Simulation summary

We ran DFT-PBEsol on VMo3N4 [P-6m2, No. 187] and found that its lowest optical phonon at the zone centre (negative if imaginary) is 117.8 cm⁻¹, its resistivity from phonons at 300 K (in the basal plane) is 24.10 μΩ cm, its resistivity from phonons at 300 K (along c) is 36.12 μΩ cm, its electron-phonon coupling constant λ is 0.814 and its electrons' mean free path at 300 K is 3.627 nm.

When TaTiRu2 [P4/mmm, No. 123] is calculated with MACE-MPA-0 (machine-learned potential), the lowest optical phonon at the zone centre (negative if imaginary) is 99.41 cm⁻¹.